At the transition-state theory on optB88-vdW//r2SCAN+rVV10 (no better than guessing on published processes) level, the initial uptake of tetrakis(dimethylamido)titanium after the inhibitor acetic acid (100 Pa; a layer with a one-molecule gap in each cell wherever it stays) on Ru(0001) (bare) against a-Si₃N₄ terminated by NH₂ at 4.3 per nm² and NH at 4.3 per nm² (P_prec = 10 Pa) (remark: r2SCAN+rVV10 missed its lab check on sticking probabilities; first steps on ideal surfaces, not a film's selectivity; one patch of a glass that a learned potential made; the slab has a lower form; this approach missed its lab check on selectivity; uptake on Ru(0001) is rough; uptake on Si3N4 is rough) shows an orders of magnitude by which uptake on Ru(0001) is faster than on Si₃N₄ at 150 °C of -10.7, an orders of magnitude by which uptake on Ru(0001) is faster than on Si₃N₄ at 250 °C of -9.2 and an orders of magnitude by which uptake on Ru(0001) is faster than on Si₃N₄ at 350 °C of -8.2.
At the r2SCAN meta-GGA level, wurtzite AlN with Mg on 16.7% of the cation sites and Hf on 16.7% of the cation sites ((0001) film at 0% biaxial strain, one quasi-random Al32Mg8Hf8N48 cell) (remark: the same calculation in r2SCAN+rVV10 missed its lab check) shows an electromechanical coupling factor kt² of 17.4 %.
According to detailed balance with unit sticking on rev-vdW-DF2, CH3CH(CH3)CH3 adsorbed on Ru(10-11) (remark: this method missed its lab check on binding energies) has a log10 of the desorption rate constant in s⁻¹ at 200 °C of 9.5, a log10 of the desorption rate constant in s⁻¹ at 300 °C of 10.4 and a log10 of the desorption rate constant in s⁻¹ at 400 °C of 11.1.
According to HSE06 hybrid DFT, C on Si's site next to interstitial O in α-quartz SiO2 [P3221] (charge +1, spin 1/2, about C1 symmetry, nucleus: Si with 4 O at 1.60 to 1.61 Å, 3.51 Å from the atom with the most spin) has an atomic spin population (Voronoi partitioning) of 0.000 electrons.
At the rev-vdW-DF2 level, HCHO* -> CH₂* + O* on δ-Ni₂Si(100) with Ni termination, in the b < a < c setting shows a stretched C-O bond length in the TS geometry (bond breaking) of 2.02 angstrom, a ν‡ (magnitude of the imaginary frequency, fixed slab) of 340 cm⁻¹, a net atomic Bader charges summed over the adsorbate in the transition state of -1.31 e and a ZPE correction to the forward barrier of -0.06 eV.
At the B2GP-PLYP-D3(BJ)//ωB97X-D3(BJ) level, the gas-phase electron-impact dissociative ionization ReF₂ + e⁻ → F⁺ + ReF + 2e⁻ (remark: not checked against measurements; a ground state's spin is unsure) shows a thermochemical reaction threshold ΔE(0 K) of 22.66 eV.
At the ωB97M-V/SMD//B3LYP-D4 level, the aqueous oxidation of the Si-Si bond of SiH(SiH3)2-SiH3 (a cluster model of silicon) by H2O2 with H3O⁺ (concerted oxidation pathway, 3 extra explicit waters, 1 mol L⁻¹ pre-associated etchant) (remark: this method missed its lab check) shows a ΔE_el(separated reactants → reactant complex) of -23.3 kJ/mol, an electronic energy of the transition state relative to the separated reactants (2 Si-O bonds form, Si-Si breaks, O-O breaks and 2 H transfers) of 92.1 kJ/mol and a relative electronic energy of the product complex (separated reactants set to zero) of -517.6 kJ/mol.
At the ωB97M-V/SMD//B3LYP-D4 level, the aqueous cleavage of the Ge-Si bond of Ge(GeH3)2(OH)-SiH3 (a cluster model of SiGe) by water (3 further explicit waters, in pure water, an alternative to the lowest path found, direct path with no adduct) (remark: this method missed its lab check; rough, as a constrained structure stands in for a saddle; ωB97M-V's barriers for Ge and SiGe are far above those from measured etch rates) shows a free energy of activation ΔG_act (25 °C, max. rise from reactants or any prior minimum) of 167.7 kJ/mol.
At the r2SCAN+rVV10//rev-vdW-DF2 level, the surface dissociation step AlFI₃* + * → AlFI₂* + I* on Al/Ir-terminated IrAl(110) (remark: this method puts whole depositions too far uphill; a bond is so stretched that an adsorbate may be little more than its pieces) shows a ΔE of reaction with adsorbates at infinite separation of -0.45 eV.
According to ωB97M-V/SMD//B3LYP-D4, acid attack by H₃O⁺ on the phosphosilicate glass (PSG) model cluster SiF₃-OPO(OH)₂ in water with hydrolysis of the Si–O bond (associative attack at 1 molar etchant, with 3 more water molecules included explicitly) (remark: this method missed its lab check; probably too high, as the hydronium must stay beside the bond) has a ΔE_el(separated reactants → reactant complex) of -52.6 kJ/mol, an electronic energy change from the separated reactants to the first transition state (forming the Si-O bond) of -52.0 kJ/mol, a ΔE_el (separated reactants → INT1 adduct) of -68.5 kJ/mol, a ΔE_elec of transition state TS2 (2-fold H transfer) vs. separated reactants of -57.9 kJ/mol, an E_el(INT2, adduct) − E_el(separated reactants) of -85.2 kJ/mol and an electronic energy of the third transition state (Si–O bond breaking with hydrogen transfer) with respect to the isolated reactants of -45.9 kJ/mol.
At the ωB97M-V//ωB97X-D3(BJ) level, the electron-attachment-induced fragmentation of vapor-phase CF₃O into COF₂⁻ and neutral F (parent molecule: trifluoromethoxy radical) (remark: not checked against measurements) shows a thermochemical reaction threshold ΔE(0 K) of 1.08 eV.
At the LAK on r2SCAN geometries level, an O atom (neighbours Ga at 1.94 Å (which has 5 O), Ga at 1.97 Å (4 O), Zn at 2.09 Å (3 O), In at 2.20 Å (5 O); 2.48 Å from the defect) at an O vacancy (charge +1; the missing O was bonded to 1 Ga and 3 Zn; nearest metals Zn at 1.8 Å, Zn at 1.8 Å, Zn at 2.1 Å, Ga at 2.7 Å and In at 3.5 Å) in In-Ga-Zn oxide (amorphous, 1:2:1 metal atomic ratio) (remark: not checked against measurements; a learned potential made the glass; it may ionize in a larger cell; this form is never the stable one in HSE06) shows a ¹⁷O isotropic hfcc of -42.1 MHz, a ¹⁷O HFC tensor principal value of least magnitude of -36.9 MHz, a principal ¹⁷O hyperfine coupling constant of intermediate magnitude of -36.9 MHz and a ¹⁷O hyperfine principal value (largest in magnitude) of -52.7 MHz.